First-principles data

| Compound | Case | Method | Remark | Zero-point contribution to the pre-reaction co-adsorption energy of the two molecules [eV] |
|---|---|---|---|---|
| AlN(0001) face with θ_OH = 3/4 and θ_H2O = 1/4 on the topmost Al sites | etch step *Al + *OH + HCl(g) + H2O(g) → *Al-Cl + H2O(g) + H2O(g) (HCl turning OH into H2O, with H2O as the proton's relay), 1.00 nm² surface cell | r2SCAN+rVV10 | the polar slab has an unscreened field; the surface is metastable, as it has a lower form | 0.18 |